Calculated properties

crystal; space group; system; theory; remark; result
Pd2AgB; R3m; -; r2SCAN; -; "in-plane ρ_0 × λ (⊥ c) 15.24 10⁻¹⁶ Ω m²; c-axis resistivity–mean free path product 11.84 10⁻¹⁶ Ω m²"
beta-InSe; P63/mmc; -; rVV10; -; V/N 30.9 Å^3/atom
PbHgS₂; C2/m; -; r2SCAN+rVV10; -; E_form -0.43 eV atom⁻¹
CaCu₂Sn₂; C2/m; -0.5% uniaxial strain along [001]; HSE06; -; calculated band gap E_g 0.00 eV
NaRuF6; R-3; -; HSE06; doubtful: it relaxed to a cell whose proportions differ from the given one's by over 8%; calculated band gap E_g 3.78 eV
Na₃O₄F; I4/mmm; -; r2SCAN; -; V/N 11.9 Å^3/atom
SrCaPt₂Mg; Imm2; -; PET-MAD-S 1.6 (machine-learned potential); -; E_form -0.88 eV atom⁻¹
BeGa₂SiN₄; I4̄2m; -; LDA; -; V/N 9.8 Å^3/atom